When Sn on Ga's site with added F near the interface of amorphous SiO$_{2}$ on amorphous InGaZnO$_{4}$ (model 2) (d$_{int}$ = 6.3 Å (in a-InGaZnO$_{4}$, from interface #1)) is calculated with hybrid DFT (HSE06) (remark: one site in one model; includes a wider rearrangement of the stack; not checked against measurements), the binding energy of F relative to interstitial F at 7.0 Å into the amorphous InGaZnO$_{4}$, positive for bound, E$_{F}$ at the a-InGaZnO$_{4}$ VBM is -2.39 eV, the E$_{bind}$ (> 0 if bound) relative to interstitial F 7.0 Å into amorphous InGaZnO$_{4}$, E$_{F}$ at mid-gap (a-InGaZnO$_{4}$) is 0.69 eV and the E$_{b}$ (positive if bound) vs. interstitial F 7.0 Å into amorphous InGaZnO$_{4}$, E$_{F}$ at the conduction band minimum of amorphous InGaZnO$_{4}$ is 0.69 eV.